Task: estimate the PBEsol result for monoclinic C5Ti6 in C2/m.
Answer: formation energy -0.9 eV per atom

Task: estimate the PET-OMAD-S (machine-learned potential) result for Mo substituting for Ti in Ti2InAl in P4/mmm (1 in 16).
Answer: substitutional energy 0.8 eV